* 3R-MoS2: PBEsol+DMFT maximum dynamically screened moment of a d shell in the paramagnetic state 0.055 μB, largest instantaneous d-shell magnetic moment 1.726 μB
* cubic double perovskite Sr2AlNbO6, substitutional manganese impurity at the niobium site (Mn(Nb)), 1 in 4: DFT-PBEsol substitutional energy 5.53 eV
* Al1 In2 Zr3 in P4/mmm: hybrid DFT (HSE06) mean density of states in a window of roughly ±0.4 eV centred on E_F 0.533 states/eV per atom, G_H 61.73 GPa, isotropic Young's modulus in the Voigt–Reuss–Hill (VRH) scheme 154.6 GPa, elastic stiffness c11 186.2 GPa, elastic stiffness c12 59.15 GPa, elastic stiffness c13 70.05 GPa
* ScIn3S6 in P21/m, neutral S vacancy (site 5 of 6), 40-atom cell, from the pure elements: hybrid DFT (HSE06) (remark: doubtful: it includes the strain energy of another functional's geometry) ΔE_f 3.39 eV
* I2 S2 Ti1 in P-1, two-dimensional structure, 2 layers: vdW-DF-C09 ionisation energy 5.77 eV
* Ge1 Hg1 Rb2 Se4 in I-4: DFT (LDA) m_e* 0.26 m_0
* As2 Sr4 Te1 in I41/amd, neutral vacancy on the arsenic sublattice (V(As)), 28-atom cell: hybrid DFT (HSE06) theoretical energy separation between the highest filled and lowest empty states 0.000 eV
* CaCu2O3 in Pmmn: r2SCAN+rVV10+SOC mean density of states in a window of roughly ±0.4 eV centred on E_F 0.275 states/eV per atom
* MnAu8Cu2, (110) film, about 8 Å thick (on the ordered crystal's own axes), with Hg for the outermost Au: WC electron work function 4.35 eV
* α-Zn3P2 in P42/nmc, Ti substituting for Zn (site 1 of 3), 1 in 24: hybrid DFT (HSE06) (remark: doubtful: it includes the strain energy of another functional's geometry) substitutional energy 0.24 eV
* Cd6 S4 Se3 Zn1 in R3m, substitutional antimony impurity at the sulfur site (Sb(S)) (site 3 of 4), 1 in 12: DFT-PBEsol (remark: doubtful: it relaxed to a cell whose proportions differ from the given one's by over 8%) total spin magnetic moment of the cell 0.750 μB, maximum local spin moment 0.199 μB
* Y2Sb, (001) film, about 8 Å thick, with Sc for the outermost Y: LDA+U theoretical energy gap 0.00 eV